DFT results

formula  system  method  remark  vacancy-hop activation energy relative to Hf self-diffusion (migration barrier difference minus binding energy) [eV]
Pt on Hf's site in amorphous Hf41Si11N48  mean over sites  PBEsol on r²SCAN geometries  not checked against measurements; a learned potential made the glass; some hops differ from the host atom's; some hops don't start from their lowest state; some hops end in hardly any well; sites were chosen for an easy hop of the host's atom  -0.07
K on Hf's site in amorphous Hf41Si11N48  mean over sites  PBEsol on r²SCAN geometries  not checked against measurements; a learned potential made the glass; some hops differ from the host atom's; only 2 sites gave a value; sites were chosen for an easy hop of the host's atom  -1.77